Simulation summary

Formula & Symmetry & Functional & Computed E$_g$ [eV] \\
\hline
lanthanum iron arsenide (La$_2$Fe$_2$As$_3$) & P2/c, no. 13 & r²SCAN & 0.00 \\